Crystal & Space group & Case & Functional & Shortest S–S distance [Å] \\
\hline
Ta8Nb2C7S & Cc & far pair & r²SCAN & 5.490 \\